DFT results

MACE-MPA-0 (machine-learned potential) run on rhombohedral Pb6MoW3O18 (space group R3) finished: isotropic shear modulus μ (Hill approximation) = 6.22 GPa, E_VRH = 17.73 GPa, elastic tensor component C11 = 65.85 GPa, elastic tensor component C12 = 46.23 GPa, elastic tensor component C13 = 23.34 GPa, elastic tensor component C33 = 53.08 GPa
PBEsol+DMFT run on ScFe2Ga4 (space group I4/mmm) finished: long-time d-shell moment in the paramagnet (maximum over sites) = 1.294 μB, highest instantaneous on-site magnetic moment of the d electrons = 2.086 μB, mass enhancement m*/m = 3.101
PBEsol+SOC run on tetragonal SrCo2SiGe (space group I4mm), in the unit cell of SrRh2SiGe finished: magnetization M = 0.11 μ_B/atom
rVV10 run on C14H20CuF12N2O2 (space group P2/c) (remark: without LO-TO splitting) finished: highest-frequency Γ mode without LO–TO splitting = 3351 cm^-1
HLE17 run on 2H-tungsten ditelluride, ε_[11-20] = -0.75%, uniaxial finished: reflectance at 589 nm = 44.27 %, optical constant n at 589 nm = 4.313, extinction coefficient k at 589 nm = 1.653, optical constant n at 193 nm = 1.475, extinction coefficient k at 193 nm = 1.737
MACE-MPA-0 (machine-learned potential) run on Nb3Mn2Pd (space group P4/mmm) finished: B_0 = 205 GPa
MACE-MPA-0 (machine-learned potential) run on tetragonal VWFe (space group P4/nmm) finished: elastic tensor component C44 = 99.72 GPa, VRH Poisson's ratio = 0.323, polycrystalline longitudinal elastic wave velocity v_l = 5.707 km s⁻¹, S-wave velocity of the polycrystalline material = 2.921 km s⁻¹, θ_D from the mean sound velocity = 406.2 K
HSE06+D3(BJ) run on orthorhombic CrIrTe (space group Cmcm), pressure: 4 GPa finished: B_0 = 120 GPa